DFT results

r²SCAN+rVV10 predicts that a rearranged form of amorphous Al2O3 with F (1.11 nm² slab cell) (remark: one patch of a glass that a learned potential made) has a highest occupied energy level in the top half of the slab with respect to vacuum of -8.82 eV and a lowest unoccupied state in the upper half of the slab, referenced to the vacuum level of -3.23 eV.
r²SCAN+rVV10 gives a rearranged OH-bearing amorphous InGaZnO4 surface at an adsorbed HCl coverage of 5.2 nm⁻² (1.16 nm² slab cell) (remark: a rebuilt layer, which a real surface needn't reach; one patch of a glass that a learned potential made) a highest occupied energy level in the top half of the slab with respect to vacuum of -7.72 eV and a lowest unoccupied state in the upper half of the slab, referenced to the vacuum level of -4.90 eV.
HSE06//r²SCAN+rVV10 predicts that Si(110):H (one H per top Si atom) after 9.6 nm⁻² of the H is displaced by Cl (1.25 nm² slab cell) (remark: r2SCAN+rVV10 missed its lab check on level shifts) has a highest occupied energy level in the top half of the slab with respect to vacuum of -6.36 eV and a lowest unoccupied state in the upper half of the slab, referenced to the vacuum level of -4.79 eV.
r²SCAN+rVV10 gives F/GaN(10-10) with 6.1 F atoms nm⁻² adsorbed on the originally clean surface (0.99 nm² slab cell) (remark: a rebuilt layer, which a real surface needn't reach) a highest occupied energy level in the top half of the slab with respect to vacuum of -7.38 eV and a lowest unoccupied state in the upper half of the slab, referenced to the vacuum level of -5.21 eV.
r²SCAN+rVV10 gives a-Si3N4 with mixed NH2/NH termination (restructured, HCl uptake of 3.4 molecules nm⁻²) (1.16 nm² slab cell) (remark: a rebuilt layer, which a real surface needn't reach; one patch of a glass that a learned potential made) a highest occupied energy level in the top half of the slab with respect to vacuum of -5.80 eV and a lowest unoccupied state in the upper half of the slab, referenced to the vacuum level of -1.37 eV.
HSE06//r²SCAN+rVV10 gives initially bare wurtzite ZnO(10-10), after adsorbing 11.9 H per nm² (1.34 nm² cell) a highest occupied energy level in the top half of the slab with respect to vacuum of -7.46 eV and a lowest unoccupied state in the upper half of the slab, referenced to the vacuum level of -3.73 eV.
r²SCAN+rVV10 gives a rearranged form of bare monoclinic HfO2(001), after replacing 2.8 O per nm² by S (1.05 nm² slab cell) a highest occupied energy level in the top half of the slab with respect to vacuum of -7.22 eV and a lowest unoccupied state in the upper half of the slab, referenced to the vacuum level of -3.84 eV.
HSE06//r²SCAN+rVV10 predicts that initially bare AlN(10-10) with 2.2 N per nm² removed and 3 F put in place of each (0.93 nm² slab cell) has a highest occupied energy level in the top half of the slab with respect to vacuum of -8.82 eV and a lowest unoccupied state in the upper half of the slab, referenced to the vacuum level of -3.75 eV.